Calculated properties

[HSE06] monoclinic MnFeSi2O6 (space group C2/c, monoclinic), (001)-oriented surface, O termination above O and O, from the bulk band edges: VBM depth below vacuum = 6.0 eV